Compound & Space group & Theory & Bulk modulus [GPa] \\
\hline
monoclinic ordered CdSiSb$_{0.5}$P$_{0.5}$As & C2, no. 5 & DFT (r2SCAN) & 67 \\